Calculated properties

r2SCAN+rVV10 gives SrPt2As2 (302) (#14) a work function φ of 3.89 eV.